Al3Cu2 (P-3m1), (01-11) slab / r²SCAN / γ_surf: 1.2 J/m²
Nb5S2 (I4/mmm) / rev-vdW-DF2 / volume: 17 Å3/atom